| Crystal | Symmetry | Method | Volume [Å³ per atom] |
|---|---|---|---|
| Mg2Ga3Al2 | P-1, No. 2 | r2SCAN | 18 |